First-principles data

Formula, Space group, Theory, Remark, Result
Mn3 S2 Te2 Zn1, Pm, MACE-MPA-0 (machine-learned potential), doubtful, K_0 34 GPa
Ta3W2Ni, P4/mmm, SevenNet-l3i5 (machine-learned potential), -, V/N 16.3 Å^3/atom